First-principles data

* orthorhombic InAl₄P₃As₂ (Imm2, #44): DFT-PBEsol mh* (harmonic average over directions) 0.285 mₑ